Computed values

SSe3Zn4(010) surface in Cm, 7.9 Å film
functional: DFT-r2SCAN
electron affinity: 3.5 eV

GeHfN2O(010) surface in Cc, 12.3 Å film
functional: DFT-r2SCAN
electron affinity: 2.7 eV

GeTe4Zn2(101) surface in I-42m, 10.6 Å film
functional: DFT-PBEsol
electron affinity: 4.3 eV

Cd2Mg2S3Se(010) surface in Cm, 4.1 Å film
functional: DFT-r2SCAN
electron affinity: 3.3 eV

Cs2SnZn2Te4 in C2/m, (010) surface, 6.7 Å film
functional: DFT-HSE06
electron affinity: 1.5 eV

AuRbS2Se(100) surface in C2/c, 12.1 Å film
functional: MS0
electron affinity: 3.1 eV

MgSe4SiTl2(100) surface in I-42m, 4.0 Å film
functional: LAK
electron affinity: 4.6 eV

As2K2PbSn(11-20) surface in P3m1, 6.3 Å film
functional: DFT-PBEsol
electron affinity: 2.9 eV

Cd2MgS6Zn3(10-10) surface in P31m, 5.9 Å film
functional: DFT-PBEsol
electron affinity: 3.7 eV

Li2ReBr6 in P-31m, sheet, 2 layers
functional: HISS
remark: not the ground state
electron affinity: 4.4 eV

Br4Cs2Pb(100) surface in C2/m, 6.2 Å film
functional: DFT-PBEsol
electron affinity: 2.0 eV

Ga3SSeTe in Cm, 2D form, 2 layers
functional: HISS+SOC
remark: doubtful
electron affinity: 3.4 eV

AlGaSb2(110) surface in I-42d, 13.0 Å film
functional: MS0
electron affinity: 4.0 eV

MoS6WZr, 2D form
functional: r2SCAN+SOC
electron affinity: 5.9 eV

Ga3AlAs3Sb in R3m, (11-20) surface, 10.2 Å film
functional: DFT-r2SCAN
electron affinity: 4.2 eV

AlGaSe3 in C2/m, 2D form, 1 layer
functional: HSE06+D3(BJ)
electron affinity: 4.2 eV

PtTe, (101) film, about 14 Å thick, with Se for the outermost Te
functional: SOGGA
electron affinity: 5.0 eV

magnesium boron nitride(110) surface in P4/mmm, 6.5 Å film
functional: HSE12s
electron affinity: 2.8 eV

Sn2Zr3Se8 in C2/m, (110) surface, 20.0 Å film
functional: DFT-HSE06
electron affinity: 4.3 eV

zirconia(110) surface in C2/m, 9.0 Å film
functional: DFT (LDA)
electron affinity: 3.2 eV
lab value: ZrO2 (phase not stated): electron affinity = 2.4 eV

CdCl2-type CoCl2 in R-3m, sheet, 1 layer
functional: rev-vdW-DF2
electron affinity: 6.3 eV

ClIZr in C2/m, 2D form, 1 layer
functional: optB86b-vdW
electron affinity: 3.6 eV

CdMgTe2(010) surface in C2/m, 8.4 Å film
functional: DFT-r2SCAN
electron affinity: 4.4 eV

CuGeO3, Li substituting for Cu in a sheet, 1 in 6
functional: r2SCAN+rVV10
electron affinity: 6.9 eV

Ca2SCl2 in R-3m, sheet, 2 layers
functional: sX-LDA
electron affinity: 3.3 eV

barium titanate(110) surface in C2/c, 15.1 Å film
functional: DFT-HSE06
electron affinity: 1.3 eV
lab value: BaTiO3 (phase not stated): electron affinity = 3.82 eV (conduction band minimum relative to vacuum)

CdMgO6Zn4(100) surface in C2/m, 19.5 Å film
functional: WC
electron affinity: 4.5 eV

BeSeTe3Zn3(010) surface in Cm, 10.3 Å film
functional: vdW-DF3-opt1
electron affinity: 3.7 eV

strontium titanate(11-20) surface in R-3, 5.4 Å film
functional: DFT-HSE06
electron affinity: 1.5 eV
lab value: SrTiO3 (Pm-3m): electron affinity = 3.9 eV

Sb4S2SeTe3 in Cm, sheet, 2 layers
functional: rVV10
remark: doubtful
electron affinity: 5.9 eV

Al2Ga2N3P(11-20) surface in R3m, 8.2 Å film
functional: r2SCAN+SOC
electron affinity: 3.7 eV

Hf2S5SeTi in Cm, 2D form, 1 layer
functional: r2SCAN+rVV10
electron affinity: 5.5 eV